Simulation summary

| Crystal | Space group | Method | Remark | Energy of mixing from V2W and Nb2W in the P-3m1 structure [meV/atom] |
|---|---|---|---|---|
| Nb₃VW₂ | P3m1 | LDA | doubtful: it includes the strain energy of another functional's geometry | 28.52 |
| NbVW | P3̄m1 | RPA@r²SCAN | - | 21.29 |